HfAlSi (Fdd2) was studied in r2SCAN+SOC, where its formation enthalpy equals -0.33 eV/atom.
Within LDA, Ca<sub>2</sub>CdSe<sub>4</sub>Te<sub>2</sub>Zn<sub>3</sub> (P1) (remark: doubtful: it includes the strain energy of another functional's geometry) is found to have a formation enthalpy of -0.88 eV/atom.
Within LDA, Hg2SeTe (Pmc21) (remark: doubtful: it includes the strain energy of another functional's geometry) is found to have a formation enthalpy of -0.17 eV/atom.
N<sub>2</sub>SnTi<sub>3</sub> (P6<sub>3</sub>/mmc) was studied in HSE (remark: doubtful: it includes the strain energy of another functional's geometry), where its formation enthalpy equals -1.34 eV/atom.
HgZn4Se4Te (Imm2) was studied in LAK (remark: doubtful: it includes the strain energy of another functional's geometry), where its formation enthalpy equals -0.65 eV/atom.
H<sub>3</sub>Mo<sub>2</sub>W (Cmcm) was studied in r2SCAN+SOC, where its formation enthalpy equals 0.07 eV/atom.
SrMg2TeO6 (R-3) was studied in PBEsol+D3(BJ) (remark: doubtful: it includes the strain energy of another functional's geometry), where its formation enthalpy equals -2.27 eV/atom.
Within rev-vdW-DF2, In<sub>2</sub>S<sub>2</sub>Se (Immm) is found to have a formation enthalpy of -0.54 eV/atom.
SrLiAs (P63/mmc) was studied in PBEsol+D3(BJ), where its formation enthalpy equals -1.09 eV/atom.
Within PET-OMAD-S (machine-learned potential), Al<sub>5</sub>InN<sub>6</sub> (P31m) is found to have a formation enthalpy of -1.23 eV/atom.
MoSe<sub>2</sub>Te<sub>2</sub>Ti (P-6m2) was studied in rVV10, where its formation enthalpy equals -0.49 eV/atom.
CuNiSr<sub>2</sub> (Amm2) was studied in r²SCAN, where its formation enthalpy equals 0.01 eV/atom.
Ba<sub>4</sub>Cd<sub>4</sub>Ge<sub>3</sub>Si (I4mm) was studied in SevenNet-0 (machine-learned potential), where its formation enthalpy equals -0.45 eV/atom.
Within TM, AgAu<sub>2</sub>InNi (P3m1) (remark: doubtful: it includes the strain energy of another functional's geometry) is found to have a formation enthalpy of 0.06 eV/atom.
Within r²SCAN, CoInIrLu (F-43m) is found to have a formation enthalpy of -0.39 eV/atom.
CuRuZr<sub>4</sub> (P4/mmm) was studied in GGA-PBEsol, where its formation enthalpy equals -0.26 eV/atom.
Within r2SCAN+D3(BJ)-ATM, Ga<sub>2</sub>S<sub>2</sub>Te (I4<sub>1</sub>md) (remark: doubtful: it includes the strain energy of another functional's geometry) is found to have a formation enthalpy of -0.74 eV/atom.
SiGeC2 (Ama2) was studied in AM05 (remark: doubtful: it includes the strain energy of another functional's geometry), where its formation enthalpy equals 0.80 eV/atom.
Within MACE-MPA-0 (machine-learned potential), AsCa<sub>2</sub>MgP (Cmc2<sub>1</sub>) is found to have a formation enthalpy of -1.07 eV/atom.
Within r²SCAN, L21 Pd<sub>2</sub>SnTi is found to have a formation enthalpy of -0.62 eV/atom.
Within MS2, AlNSc<sub>2</sub>V (P4/mmm) is found to have a formation enthalpy of -0.94 eV/atom.
Within GGA-PBEsol, chromium monocarbide (Cmcm) is found to have a formation enthalpy of 0.20 eV/atom.
Within GGA-PBEsol, In<sub>3</sub>Sn<sub>2</sub> (P-3m1) is found to have a formation enthalpy of 0.04 eV/atom.
AlLiO<sub>6</sub>Pb<sub>2</sub> (R3) was studied in LDA (remark: doubtful: it includes the strain energy of another functional's geometry), where its formation enthalpy equals -1.87 eV/atom.
Cd<sub>2</sub>MgS<sub>3</sub> (P6<sub>3</sub>mc) was studied in LDA (remark: doubtful: it includes the strain energy of another functional's geometry), where its formation enthalpy equals -0.95 eV/atom.
Within r²SCAN, HfZrRu2As2 (P-4m2) is found to have a formation enthalpy of -0.65 eV/atom.
Within vdW-DF3-opt1, PbHg3SeTe3 (R3m) is found to have a formation enthalpy of -0.07 eV/atom.
PbPt<sub>2</sub>SiTi<sub>2</sub> (R3m) was studied in PET-OMat-S (machine-learned potential), where its formation enthalpy equals -0.70 eV/atom.
Within SevenNet-l3i5 (machine-learned potential), ZnVGe (P4/nmm) is found to have a formation enthalpy of -0.18 eV/atom.
Hg<sub>2</sub>SeTe<sub>5</sub>Zn<sub>4</sub> (P3m1) was studied in PET-OMAD-S (machine-learned potential), where its formation enthalpy equals -0.32 eV/atom.
platinum digermanide (Pnnm) was studied in vdW-DF3-opt2, where its formation enthalpy equals -0.34 eV/atom.
BaAg2SiS3Se (P1) was studied in GGA-PBEsol, where its formation enthalpy equals -0.89 eV/atom.